Simulation summary

Task: estimate the r²SCAN + T-matrix and Boltzmann transport result for iron at an interstitial site (Feᵢ) in Ge (defect conc. 1E20/cm3, q = +1, 3 unpaired e⁻, excl. free-carrier scattering) (remark: this method missed its lab check on dopants that give free carriers; leaves out scattering by the defect's spin or reorientation; rough, as its electronic state depends on the k-points; rough, as an atom is too loosely held to be harmonic).
Answer: average phonon-defect scattering rate at 0.5 THz due to force-constant changes only 0.060 ns⁻¹, average phonon-defect scattering rate at 1 THz due to force-constant changes only 3.7 ns⁻¹, average phonon-defect scattering rate at 1.5 THz due to force-constant changes only 41 ns⁻¹, average phonon-defect scattering rate at 2 THz due to force-constant changes only 44 ns⁻¹, average phonon-defect scattering rate at 3 THz due to force-constant changes only 29 ns⁻¹ and average phonon-defect scattering rate at 4 THz due to force-constant changes only 27 ns⁻¹